DFT results

## intermetallic ZrNb2 (Cmcm, orthorhombic)
hybrid DFT (HSE06) results
density of states within about 0.2 eV of the Fermi level: 0.995 states/eV per atom

## HfTi2VN4 (hafnium titanium vanadium nitride) (P3m1, trigonal)
DFT (r2SCAN) results
phonon-limited resistivity at 300 K: 91.0 μΩ cm

## LiCuInAlTe4 (I-4, tetragonal)
BEEF-vdW results
formation energy: -0.49 eV/atom

## intermetallic GdIr2Ga2 (I4/mmm, tetragonal), -1% uniaxial strain along [001]
hybrid DFT (HSE06) results
net magnetic moment: 1.44 μB/atom

## A15 V3Ga (Pm-3n), on the lattice of V3Al
DFT (PBEsol) results
remark: doubtful
net magnetic moment: 0.00 μB/atom

## ZrSn3SSe7 (P3m1, trigonal)
rVV10 results
shear modulus (Hill average): 18.32 GPa
Young's modulus (Hill average): 46.76 GPa
elastic constant C11: 98.57 GPa
elastic constant C12: 27.65 GPa
elastic constant C13: 17.18 GPa

## K2HgCl4 (potassium mercury chloride) (C2/m, monoclinic)
DFT (PBEsol) results
remark: doubtful
hole mass (harmonic mean over directions): 1.480 m_e

## intermetallic Sr2PtPd3 (R-3m, rhombohedral)
WC results
remark: doubtful: it includes the strain energy of another functional's geometry
formation energy: -0.74 eV/atom

## CoRh2Ni (I-4m2)
SevenNet-l3i5 (machine-learned potential) results
shear modulus (Hill average): 70.06 GPa
Young's modulus (Hill average): 192.8 GPa
elastic constant C11: 301.5 GPa
elastic constant C12: 277.7 GPa
elastic constant C13: 205.7 GPa
elastic constant C33: 348.6 GPa

## ordered Zr0.25Ti0.75Te2 (R-3m, rhombohedral), -1% uniaxial strain along [1-100]
rVV10 results
density of states within about 0.4 eV of the Fermi level: 0.516 states/eV per atom
energy relative to the unstrained cell: 0.413 meV/atom
uniaxial stress, positive in tension: -0.590 GPa

## HfMoSi2C4 (P3m1, trigonal)
DFT (PBEsol) results
volume: 12.2 Å³/atom

## Au2Pt (Immm)
DFT (PBEsol) results
remark: without LO-TO splitting
highest zone-center phonon frequency: 143 cm-1